DFT results

Task: estimate the LAK on r2SCAN geometries result for an O atom (bonded to 3 In; 3.11 Å from the defect) (the lower in coupling of 2 such) at an O vacancy holding one H (charge -1; as H on metal; the missing O was bonded to 1 In, 1 Ga and 1 Zn; nearest metals In at 1.5 Å, Ga at 1.6 Å, Ga at 2.6 Å, Ga at 3.5 Å and Ga at 3.6 Å) in amorphous InGaZnO4 (a-InGaZnO4) (remark: such values missed their lab check; a learned potential made the glass; the structure isn't a minimum in HSE06; metals trap two of the electrons, and in HSE06 such forms are almost never as stable as charge +1).
Answer: ¹⁷O quadrupole coupling constant (C_Q) 4.39 MHz